First-principles data

Q: What does DFT-r2SCAN give for CuTaO3 (space group C2/m, No. 12) (evaluated at temperature T = 600 K)?
A: The a-axis lattice thermal conductivity of a single 100 nm grain is 1.5 W/m·K, the lattice thermal conductivity κL of an individual 100 nm crystallite along the b axis is 1.2 W/m·K and the lattice contribution to the thermal conductivity along c within one grain of size 100 nm is 1.4 W/m·K.

Q: What does r²SCAN+rVV10 give for In2Se5 (space group I4/m, No. 87) (evaluated at temperature T = 600 K)?
A: The a-axis lattice thermal conductivity of a single 100 nm grain is 0.83 W/m·K, the lattice thermal conductivity κL of an individual 100 nm crystallite along the b axis is 0.83 W/m·K and the lattice contribution to the thermal conductivity along c within one grain of size 100 nm is 1.1 W/m·K.

Q: What does r²SCAN+U give for Fe2BP3O12 (space group P6_3/m, No. 176) (evaluated at temperature T = 300 K)?
A: The a-axis lattice thermal conductivity of a single 100 nm grain is 3.3 W/m·K, the lattice thermal conductivity κL of an individual 100 nm crystallite along the b axis is 3.3 W/m·K and the lattice contribution to the thermal conductivity along c within one grain of size 100 nm is 3.6 W/m·K.

Q: What does r²SCAN+rVV10 give for WTe2 (space group P-6m2, No. 187) (evaluated at temperature T = 300 K)?
A: The a-axis lattice thermal conductivity of a single 100 nm grain is 12 W/m·K, the lattice thermal conductivity κL of an individual 100 nm crystallite along the b axis is 12 W/m·K and the lattice contribution to the thermal conductivity along c within one grain of size 100 nm is 0.33 W/m·K.

Task: estimate the r²SCAN+rVV10 result for LaAs2 (space group P21/c) (at 300 K).
Answer: a-axis lattice thermal conductivity of a single 100 nm grain 3.5 W/m·K, lattice thermal conductivity κL of an individual 100 nm crystallite along the b axis 2.5 W/m·K and lattice contribution to the thermal conductivity along c within one grain of size 100 nm 3.0 W/m·K

Task: estimate the DFT-r2SCAN result for NaNdO2 (space group I4_1/amd, No. 141) (evaluated at temperature T = 300 K).
Answer: a-axis lattice thermal conductivity of a single 100 nm grain 3.6 W/m·K, lattice thermal conductivity κL of an individual 100 nm crystallite along the b axis 3.6 W/m·K and lattice contribution to the thermal conductivity along c within one grain of size 100 nm 3.7 W/m·K

Q: What does DFT-r2SCAN give for Ti3Si (space group P4_2/n, No. 86) (evaluated at temperature T = 300 K) (remark: metallic, and in good metals electrons carry most of the heat; the lattice part leaves out scattering by electrons, so may be too high)?
A: The a-axis lattice thermal conductivity of a single 100 nm grain is 4.2 W/m·K, the lattice thermal conductivity κL of an individual 100 nm crystallite along the b axis is 4.2 W/m·K and the lattice contribution to the thermal conductivity along c within one grain of size 100 nm is 6.4 W/m·K.

Task: estimate the DFT-r2SCAN result for GaRhO3 (space group R-3, No. 148) (evaluated at temperature T = 600 K).
Answer: a-axis lattice thermal conductivity of a single 100 nm grain 6.0 W/m·K, lattice thermal conductivity κL of an individual 100 nm crystallite along the b axis 6.0 W/m·K and lattice contribution to the thermal conductivity along c within one grain of size 100 nm 5.2 W/m·K

Task: estimate the DFT-r2SCAN result for Y4Ga2O9 (space group P2_1/c, No. 14) (evaluated at temperature T = 300 K).
Answer: a-axis lattice thermal conductivity of a single 100 nm grain 2.3 W/m·K, lattice thermal conductivity κL of an individual 100 nm crystallite along the b axis 1.9 W/m·K and lattice contribution to the thermal conductivity along c within one grain of size 100 nm 1.8 W/m·K

Q: What does DFT-r2SCAN give for KLaPdO3 (space group C2/m, No. 12) (evaluated at temperature T = 300 K)?
A: The a-axis lattice thermal conductivity of a single 100 nm grain is 3.0 W/m·K, the lattice thermal conductivity κL of an individual 100 nm crystallite along the b axis is 3.8 W/m·K and the lattice contribution to the thermal conductivity along c within one grain of size 100 nm is 1.2 W/m·K.

Q: What does r²SCAN+rVV10 give for GdScBr6 (space group C2) (at 300 K)?
A: The a-axis lattice thermal conductivity of a single 100 nm grain is 0.65 W/m·K, the lattice thermal conductivity κL of an individual 100 nm crystallite along the b axis is 0.63 W/m·K and the lattice contribution to the thermal conductivity along c within one grain of size 100 nm is 0.32 W/m·K.

Q: What does r²SCAN+U give for MnGaMoO6 (space group P4_2nm, No. 102) (evaluated at temperature T = 600 K)?
A: The a-axis lattice thermal conductivity of a single 100 nm grain is 5.5 W/m·K, the lattice thermal conductivity κL of an individual 100 nm crystallite along the b axis is 5.5 W/m·K and the lattice contribution to the thermal conductivity along c within one grain of size 100 nm is 5.9 W/m·K.

Task: estimate the DFT-r2SCAN result for Y3RuO7 (space group C222_1, No. 20) (evaluated at temperature T = 300 K).
Answer: a-axis lattice thermal conductivity of a single 100 nm grain 1.5 W/m·K, lattice thermal conductivity κL of an individual 100 nm crystallite along the b axis 1.6 W/m·K and lattice contribution to the thermal conductivity along c within one grain of size 100 nm 2.3 W/m·K

Task: estimate the DFT-r2SCAN result for Mg2SnGeN4 (space group Pmn21) (at 300 K).
Answer: a-axis lattice thermal conductivity of a single 100 nm grain 21 W/m·K, lattice thermal conductivity κL of an individual 100 nm crystallite along the b axis 9.6 W/m·K and lattice contribution to the thermal conductivity along c within one grain of size 100 nm 16 W/m·K

Task: estimate the r²SCAN+rVV10 result for RbNdTe2 (space group R-3m) (at 300 K).
Answer: a-axis lattice thermal conductivity of a single 100 nm grain 2.4 W/m·K, lattice thermal conductivity κL of an individual 100 nm crystallite along the b axis 2.4 W/m·K and lattice contribution to the thermal conductivity along c within one grain of size 100 nm 1.5 W/m·K

Task: estimate the r²SCAN+U result for Sr2MnAlO5 (space group Ima2, No. 46) (evaluated at temperature T = 300 K).
Answer: a-axis lattice thermal conductivity of a single 100 nm grain 1.6 W/m·K, lattice thermal conductivity κL of an individual 100 nm crystallite along the b axis 2.5 W/m·K and lattice contribution to the thermal conductivity along c within one grain of size 100 nm 3.3 W/m·K

Q: What does r²SCAN+U give for orthorhombic DyMnO3 (evaluated at temperature T = 600 K)?
A: The a-axis lattice thermal conductivity of a single 100 nm grain is 2.2 W/m·K, the lattice thermal conductivity κL of an individual 100 nm crystallite along the b axis is 3.1 W/m·K and the lattice contribution to the thermal conductivity along c within one grain of size 100 nm is 2.4 W/m·K.

Task: estimate the DFT-r2SCAN result for K2ZnSi2O6 (space group C2221) (at 300 K).
Answer: a-axis lattice thermal conductivity of a single 100 nm grain 1.0 W/m·K, lattice thermal conductivity κL of an individual 100 nm crystallite along the b axis 1.2 W/m·K and lattice contribution to the thermal conductivity along c within one grain of size 100 nm 1.8 W/m·K

Task: estimate the DFT-r2SCAN result for NaYMgWO6 (space group P2_1, No. 4) (evaluated at temperature T = 300 K).
Answer: a-axis lattice thermal conductivity of a single 100 nm grain 3.1 W/m·K, lattice thermal conductivity κL of an individual 100 nm crystallite along the b axis 3.3 W/m·K and lattice contribution to the thermal conductivity along c within one grain of size 100 nm 2.6 W/m·K

Q: What does r²SCAN+U give for Ba7Cr(BO3)6 (space group P-1, No. 2) (evaluated at temperature T = 300 K)?
A: The a-axis lattice thermal conductivity of a single 100 nm grain is 0.96 W/m·K, the lattice thermal conductivity κL of an individual 100 nm crystallite along the b axis is 0.99 W/m·K and the lattice contribution to the thermal conductivity along c within one grain of size 100 nm is 1.0 W/m·K.

Task: estimate the r²SCAN+U result for Co3(C2O4)(SeO3)2 (space group C2/m, No. 12) (evaluated at temperature T = 300 K).
Answer: a-axis lattice thermal conductivity of a single 100 nm grain 3.6 W/m·K, lattice thermal conductivity κL of an individual 100 nm crystallite along the b axis 3.0 W/m·K and lattice contribution to the thermal conductivity along c within one grain of size 100 nm 1.8 W/m·K

Task: estimate the DFT-r2SCAN result for MgZn2F6 (space group P-31m, No. 162) (evaluated at temperature T = 600 K).
Answer: a-axis lattice thermal conductivity of a single 100 nm grain 2.7 W/m·K, lattice thermal conductivity κL of an individual 100 nm crystallite along the b axis 2.7 W/m·K and lattice contribution to the thermal conductivity along c within one grain of size 100 nm 2.6 W/m·K

Task: estimate the DFT-r2SCAN result for ZnZrF6 (space group R-3, No. 148) (evaluated at temperature T = 300 K).
Answer: a-axis lattice thermal conductivity of a single 100 nm grain 2.3 W/m·K, lattice thermal conductivity κL of an individual 100 nm crystallite along the b axis 2.3 W/m·K and lattice contribution to the thermal conductivity along c within one grain of size 100 nm 2.9 W/m·K

Task: estimate the r²SCAN+U result for Ag2FeGaO4 (space group P-3m1, No. 164) (evaluated at temperature T = 300 K).
Answer: a-axis lattice thermal conductivity of a single 100 nm grain 13 W/m·K, lattice thermal conductivity κL of an individual 100 nm crystallite along the b axis 13 W/m·K and lattice contribution to the thermal conductivity along c within one grain of size 100 nm 14 W/m·K